Within DFT (r2SCAN), K2NiF4-type SnBa2O4 is found to have a static ε_r of 17.3.